Calculated properties

According to r²SCAN+rVV10, Cs₂Ni₃Te₄ [Fmmm, no. 69] has a 5p-projected electron count per Cs site in the occupied bands of 6.0, an occupied Cs 5p band center relative to the valence band maximum of -9.39 eV, a 3d-projected electron count per Ni site in the occupied bands of 9.0, an occupied Ni 3d band center relative to the valence band maximum of -1.50 eV, a 5s-projected electron count per Te site in the occupied bands of 1.8 and an occupied Te 5s band center relative to the valence band maximum of -11.63 eV. According to r²SCAN+rVV10, SrY2Te4 [Cmcm] has a computed minimum direct band gap of 1.21 eV and a computed fundamental gap including spin–orbit effects of 0.54 eV. According to r²SCAN+rVV10, RbPSe2S [Immm] has a heat of formation of -0.69 eV/atom. According to r²SCAN+rVV10, CsTlInCl3 [C2/m] has an EFG tensor eigenvalue Vzz for Cs of 9.70 ×10²¹ V/m², an electric field gradient asymmetry η at the cesium nucleus of 0.82, a magnitude of CQ(Cs) of 0.805 MHz, a highest ν_NQR(Cs) of 0.160 MHz, an EFG tensor eigenvalue Vzz for Tl of -11.4 ×10²¹ V/m² and an electric field gradient asymmetry η at the thallium nucleus of 0.19. At the DFT-r2SCAN level, V4Mn5Fe [P4/mmm] shows an imaginary part of the interband dielectric function at 3 eV of 24 and an imaginary part of the interband dielectric function at 5 eV of 9.4. At the DFT-r2SCAN level, Ru₅Si₃ [Cm, no. 8] shows a product of resistivity and electron mean free path along the least favourable axis of 25.7 ×10⁻¹⁶ Ω m² and a degree of transport spin polarisation of -1 %. According to DFT-HSE06, Cl₆CsMgPb [P312, no. 149] has a computed band gap of 0.76 eV. According to DFT-r2SCAN, LaNPRu₂ [Cmcm, no. 63] has a reflectance at 450 nm of 47 %, a reflectance at 550 nm of 53 %, a reflectance at 633 nm of 56 % and a reflectance at 650 nm of 55 %. At the r²SCAN+U+rVV10 level, I₆NpV [P3̄1m, no. 162] shows a Np-site μ_spin magnitude (incl. SOC) of 3.08 μB and a V-site μ_spin magnitude (incl. SOC) of 2.62 μB. At the DFT-r2SCAN level, Sr4Sn5Si2 [P2/m] shows an elastic constant C46 of 1.4 GPa. At the DFT-r2SCAN level, Al₄CuPdY₂ [Amm2, no. 38] shows a 4d-projected electron count per Y site in the occupied bands of 2.2, a barycentre of the filled part of the Y 4d band referenced to the Fermi energy of -2.34 eV, a 4d-projected electron count per Pd site in the occupied bands of 9.2, a barycentre of the filled part of the Pd 4d band referenced to the Fermi energy of -4.15 eV, a 3d-projected electron count per Cu site in the occupied bands of 9.7 and a barycentre of the filled part of the Cu 3d band referenced to the Fermi energy of -3.81 eV. According to DFT-r2SCAN, Ni₄Rh₅ [I4/mmm, no. 139] has a density of states at the Fermi level of 0.96 per eV per atom.